Computed values

When a neutral nitrogen-site vacancy (site 7 of 7) in monoclinic Ga₄Al₄N₇P (Cm, #8) (calculated in a cell of 32 atoms) is calculated with DFT (r2SCAN), the mean outward displacement of first-shell atoms from the defect site is -0.011 Å and the largest displacement of a host atom is 0.220 Å.
When a neutral nitrogen-site vacancy in orthorhombic RbC₂N₂I₃ (Pmmn, #59) (calculated in a cell of 32 atoms) is calculated with PBEsol+SOC (remark: doubtful: differences from other cells or methods may come from unequal k-meshes, smearings or other settings), the largest single-site spin moment (m_max) is 0.401 μ_B.